Task: estimate the HSE06 ΔSCF on r²SCAN+rVV10 geometries result for a Hf atom (in Br3Hf; bonded to 3 Br, and to 4 N of the surface) of the adsorbed product of the step N-H* + HfBr4 → N-HfBr3* + HBr on NH₂/NH-terminated β-Si₃N₄(0001) with 6.0 NH₂ nm⁻² and 6.0 NH nm⁻² (coverage 0.67 per nm²) (remark: not checked against measurements; the product may have lower forms; less sure, as electrons probably drifted into a level that the hole pulls down; less sure for a transition metal in a compound).
Answer: Hf 4f7/2 CLS relative to Hf coordinated to 4 Br in an isolated HfBr₄ molecule -3.62 eV